Simulation summary

HSE predicts that WTlOI3Br [Cm] (remark: doubtful: it includes the strain energy of another functional's geometry) has an energy of mixing from WTlOBr4 and WTlOI4 in the C2/m structure of 0.407 meV/atom.